Within r2SCAN ΔSCF, an O atom (neighbours Ga at 1.89 Å (which has 4 O), Zn at 2.06 Å (6 O), Ga at 2.12 Å (5 O), In at 2.14 Å (5 O)) in amorphous In-Ga-Zn oxide (In:Ga:Zn = 3:1:2) (defect-free, quenched sample 6) (remark: not checked against measurements; a learned potential made the glass) is found to have an O 1s core-level shift (CLS) from the mean O binding energy in the pristine film of 0.02 eV.
Within HSE06 hybrid DFT, the hydrogen-nitrogen pair (H$_{\mathrm{i}}$–N$_{\mathrm{O}}$) in monoclinic ZrO$_{2}$ (space group P2$_{1}$/c, monoclinic) (ground-state structure at each charge state q) (remark: not checked against measurements) is found to have a relaxation volume ΔV$_{rel}$ of the +2 charge state, Fermi energy at the valence band edge of 3.5 Å3, a relaxation volume ΔV$_{rel}$ of the +2 charge state, Fermi energy at the conduction band edge of 2.3 Å3, a sensitivity of the defect formation energy to biaxial tensile strain in the (001) plane, charge state +2, electron chemical potential at the VBM of -8 meV/% and a first derivative of the defect formation energy with respect to tensile strain, [100] uniaxial stress, q = +2, Fermi level pinned at the top of the valence band of 26 meV/%.
Within ωB97X-D3(BJ), the transition state for the gas-phase addition reaction WOCl$_{4}$ + H$_{2}$ → WH(OH)Cl$_{4}$ (via the spin-singlet route) is found to have a d(H–H) of the breaking bond of 1.14 Å, a Mayer bond order of the breaking H-H bond of 0.30, a W-H distance (forming bond) of 1.84 Å, a MBO of the forming W–H bond of 0.60, a H-O distance (forming bond) of 1.20 Å and a MBO of the forming H–O bond of 0.43.
Within r2SCAN+rVV10, S-covered NiAl(110) at a coverage of 4.3 S atoms/nm², starting from the clean surface (surface unit cell of 0.92 nm²) (remark: this method missed its lab check on level shifts) is found to have a WF of 5.12 eV and a ΔWF vs. unmodified surface of 0.25 eV.
Within r2SCAN meta-GGA, wurtzite ZnO doped with 66.7% Mg on the cation sites ((0001) epitaxial film, biaxial strain of +1%, alloy modelled by one Mg$_{32}$Zn$_{16}$O$_{48}$ SQS, spatially uniform P reversal passing through hexagonal BN-like layers) is found to have a c-axis spontaneous polarization, half the polarization change on switching of 73.5 μC/cm2.
The reaction HF(g) → HF(surface, split or whole) on HF-adsorbed AlN(10$\bar{1}$0) (surface density 6.5 HF nm⁻², no preadsorbed species) (surface unit cell of 0.93 nm²) was studied in r2SCAN+rVV10 (remark: not checked against measurements), where its mean energy of reaction for building up this coverage from zero equals -3.69 eV and its mean ΔE$_{rxn}$ from 4.3 nm⁻² up to this coverage equals -3.44 eV.
A surface O atom (bonded to 2 Ru, and to Mo of the adsorbate; 0.4 Å above the adsorbate-free surface's top heavy atom) beside reacted MoO2Cl2 (split into ClMoO2 (on O and Ru) and Cl (on Ru)) on Ru(0001)-(2×2) with 0.25 ML of O in hcp sites (0.99 nm⁻² coverage) was studied in PBEsol ΔSCF on r2SCAN+rVV10 geometries (remark: its lab check passed, but had no case like this; other products may be lower), where its O 1s BE (vs. E$_{F}$, one-point calibration to experiment) equals 530.50 eV.
Within ωB97M-V//ωB97X-D3(BJ), the gas-phase dissociative ionization e⁻ + LaCl2(OiPr) → LaCl2⁺ + OiPr + 2 e⁻ (remark: not checked against measurements) is found to have a minimum energy thermochemically required for the reaction at 0 K of 10.97 eV.
Within PBEsol on rescaled r2SCAN geometries, an unsupported 0.67-nm-thick nanosheet with (110) faces, made of Rh (space group Fm$\bar{3}$m, cubic) (5 ML, T = 300 K, I ∥ [001]) (remark: not checked against measurements; functionals differ widely on its moments) is found to have a ballistic conductance per unit width at E − E$_{F}$ = -0.2 eV of 12.9 G₀/nm, a ballistic conductance per unit width at E − E$_{F}$ = -0.1 eV of 14.3 G₀/nm, a ballistic conductance per unit width at E − E$_{F}$ = +0.1 eV of 13.5 G₀/nm and a ballistic conductance per unit width at E − E$_{F}$ = +0.2 eV of 15.1 G₀/nm.
Within RPBE ΔSCF on r2SCAN+rVV10 geometries, a Si atom (in C3H9Si; bonded to 3 C, and to Pt of the surface) of reacted SiMe3Cl (split into C3H9Si (on Pt) and Cl (on Pt)) on clean (111) surface of platinum (0.94 nm⁻² coverage) (remark: not checked against measurements; other products may be lower) is found to have a binding-energy shift ΔE$_{B}$ of the Si 2p3/2 level from that of Si bound to 3 C and Cl in gaseous (CH3)3SiCl after addition of the adsorbate-free surface's work function φ of -2.18 eV.
the gas-phase ion-pair formation e⁻ + BMe2(NCO) → BMe2⁺ + NCO⁻ + e⁻ was studied in PBE0-D3(BJ)//ωB97X-D3(BJ) (remark: not checked against measurements), where its minimum energy thermochemically required for the reaction at 0 K equals 8.45 eV.
Tetrakis(dimethylamido)hafnium adsorbed on a full inhibitor layer of ethanol (bound by EtOH + OH* → C2H5O* + H2O; 5.4 per nm²) on amorphous Al$_{2}$O$_{3}$ film surface with an areal OH density of 7.2/nm² (A = 1.11 nm², P = 10 Pa) was studied in transition-state theory on HSE06-D3(BJ)//r2SCAN+rVV10 (remark: not checked against measurements; one patch of a glass that a learned potential made; the slab has a lower form; with estimated vibrations), where its log10(equilibrium coverage) of the molecularly adsorbed species at 250 °C, as a fraction of sites and with reactions neglected equals -8.4.
Within HSE06 hybrid DFT, interstitial Zn in FeSi-type RuSi (space group P213) (remark: an unsure finite-size correction; a lower state may be missing; a less sure level; a charge may not be stable; this method missed its lab check on levels) is found to have a zero-phonon line for electron capture in charge state +2 of 0.38 eV, a relaxation energy for electron capture in charge state +2 of 0.08 eV, a mean phonon energy of the q → q − 1 electron-capture transition with q = +2 of 33 meV, a HR factor S, lower limit (e⁻ capture, charge state +2) of 2.6, a classical barrier for nonradiative electron capture in the +2 charge state of 0.26 eV and a peak photon energy emitted if electron capture by the +2 charge state is radiative of 0.29 eV.
SiCl$_{2}$(CH$_{3}$)$_{2}$* → SiCl(CH$_{3}$)$_{2}$* + Cl* on Ir(111) was studied in RPBE//rev-vdW-DF2, where its saddle-point energy with respect to the gaseous reactant equals 1.31 eV.
Al(CH3CH(CH2)CH3)Cp adsorbed on Al-terminated RuAl(100) was studied in RPBE//rev-vdW-DF2 (remark: the same calculation in rev-vdW-DF2 missed its lab check), where its formation energy (reference species: Al(s), CH$_{4}$(g), H$_{2}$(g)) equals 9.87 eV.
Within r2SCAN-D4//ωB97X-D3(BJ), the gas-phase ion-pair formation e⁻ + MeOCH2CH2OMe → CH3OCH2CH2OCH2⁺ (rearranged) + H⁻ + e⁻ (parent molecule: 1,2-dimethoxyethane) (remark: not checked against measurements) is found to have a minimum energy thermochemically required for the reaction at 0 K of 9.49 eV.